## interstitial Mo in amorphous Ti<sub>42</sub>C<sub>17</sub>N<sub>41</sub>, relaxed from the largest voids, mean over sites
PBEsol on r2SCAN geometries results
remark: the same calculation in r2SCAN missed its lab check; a learned potential made the glass; single hops understate the barrier to diffusion
migration barrier of the lowest-energy single hop, relative to its starting site: 1.18 eV
solution energy at the easiest hop's saddle against bulk Mo: 1.26 eV

## interstitial B in amorphous WN, relaxed from the largest voids, mean over sites
r²SCAN results
remark: this method missed its lab check; a learned potential made the glass; the glass settled further at some sites; single hops understate the barrier to diffusion
migration barrier of the lowest-energy single hop, relative to its starting site: 1.51 eV
solution energy at the easiest hop's saddle against bulk B: 1.59 eV

## interstitial W in amorphous W<sub>39</sub>Si<sub>23</sub>N<sub>38</sub>, relaxed from the largest voids, mean over sites
PBEsol on r2SCAN geometries results
remark: the same calculation in r2SCAN missed its lab check; a learned potential made the glass; the glass settled further at some sites; other atoms move most in some hops; single hops understate the barrier to diffusion
migration barrier of the lowest-energy single hop, relative to its starting site: 2.21 eV
solution energy at the easiest hop's saddle against bulk W: 2.31 eV

## interstitial W in amorphous Zr<sub>41</sub>Si<sub>11</sub>N<sub>48</sub>, relaxed from the largest voids, mean over sites
PBEsol on r2SCAN geometries results
remark: the same calculation in r2SCAN missed its lab check; a learned potential made the glass; single hops understate the barrier to diffusion
migration barrier of the lowest-energy single hop, relative to its starting site: 1.48 eV
solution energy at the easiest hop's saddle against bulk W: 2.59 eV

## interstitial Ag in amorphous Ta<sub>50</sub>Si<sub>20</sub>N<sub>30</sub>, relaxed from the largest voids, mean over sites
RPBE on r2SCAN geometries results
remark: the same calculation in r2SCAN missed its lab check; a learned potential made the glass; the glass settled further at some sites; single hops understate the barrier to diffusion
migration barrier of the lowest-energy single hop, relative to its starting site: 1.77 eV
solution energy at the easiest hop's saddle against bulk Ag: 3.02 eV

## interstitial La in amorphous Ta<sub>2</sub>N, relaxed from the largest voids, mean over sites
RPBE on r2SCAN geometries results
remark: the same calculation in r2SCAN missed its lab check; a learned potential made the glass; other atoms move most in some hops; the glass settled further at some sites; single hops understate the barrier to diffusion
migration barrier of the lowest-energy single hop, relative to its starting site: 1.87 eV
solution energy at the easiest hop's saddle against bulk La: 3.08 eV

## interstitial Ir in amorphous TiSi, relaxed from the largest voids, mean over sites
RPBE on r2SCAN geometries results
remark: the same calculation in r2SCAN missed its lab check; a learned potential made the glass; single hops understate the barrier to diffusion
migration barrier of the lowest-energy single hop, relative to its starting site: 1.62 eV
solution energy at the easiest hop's saddle against bulk Ir: 0.28 eV

## interstitial Ru in amorphous Ti<sub>42</sub>C<sub>17</sub>N<sub>41</sub>, relaxed from the largest voids, mean over sites
RPBE on r2SCAN geometries results
remark: the same calculation in r2SCAN missed its lab check; a learned potential made the glass; single hops understate the barrier to diffusion
migration barrier of the lowest-energy single hop, relative to its starting site: 1.37 eV
solution energy at the easiest hop's saddle against bulk Ru: 2.27 eV

## an extra Li atom in amorphous WN, relaxed from the largest voids, mean over sites
r²SCAN results
remark: this method missed its lab check; a learned potential made the glass; single hops understate the barrier to diffusion
migration barrier of the lowest-energy single hop, relative to its starting site: 1.56 eV
solution energy at the easiest hop's saddle against bulk Li: 0.32 eV

## interstitial Hf in amorphous Ta<sub>2</sub>N, relaxed from the largest voids, mean over sites
RPBE on r2SCAN geometries results
remark: the same calculation in r2SCAN missed its lab check; a learned potential made the glass; other atoms move most in some hops; the glass settled further at some sites; single hops understate the barrier to diffusion
migration barrier of the lowest-energy single hop, relative to its starting site: 2.22 eV
solution energy at the easiest hop's saddle against bulk Hf: 1.79 eV

## interstitial Ir in amorphous WSi<sub>2</sub>, relaxed from the largest voids, mean over sites
PBEsol on r2SCAN geometries results
remark: the same calculation in r2SCAN missed its lab check; a learned potential made the glass; other atoms move most in some hops; some hops don't start from their lowest state; single hops understate the barrier to diffusion
migration barrier of the lowest-energy single hop, relative to its starting site: 1.31 eV
solution energy at the easiest hop's saddle against bulk Ir: -0.12 eV

## interstitial Na in amorphous Ta<sub>50</sub>N<sub>32</sub>O<sub>18</sub>, relaxed from the largest voids, mean over sites
RPBE on r2SCAN geometries results
remark: the same calculation in r2SCAN missed its lab check; a learned potential made the glass; the glass settled further at some sites; a lower path may be missing; single hops understate the barrier to diffusion
migration barrier of the lowest-energy single hop, relative to its starting site: 2.71 eV
solution energy at the easiest hop's saddle against bulk Na: 2.21 eV